First-principles data

[DFT-r2SCAN] Li5AlS4 (space group Pmmn): energy above hull = 0.0 meV/atom, cohesive energy = 3.83 eV/atom, density = 1.76 g/cm³
[DFT-r2SCAN] Ca4PdGe (space group C2/c): absorption of a small sphere in water (400 to 700 nm) = 32 μm²/μm³, absorption of a small sphere in water (700 to 1350 nm) = 7.7 μm²/μm³
[DFT-r2SCAN] ScRh2 (space group Fd-3m): interband ε2 (0.5 eV) = 85, interband ε2 (0.75 eV) = 75, interband ε2 (1 eV) = 63, interband ε2 (1.25 eV) = 47, interband ε2 (1.5 eV) = 49, interband ε2 (2 eV) = 37
[DFT-r2SCAN] ScHf2Sb (space group Cmcm): electrons per atom (filled shells, Sc 3d) = 1.9, band centre from the Fermi level (filled shells, Sc 3d) = -1.70 eV, electrons per atom (filled shells, Hf 5d) = 3.1, band centre from the Fermi level (filled shells, Hf 5d) = -1.80 eV, electrons per atom (filled shells, Sb 5s) = 1.5, band centre from the Fermi level (filled shells, Sb 5s) = -10.21 eV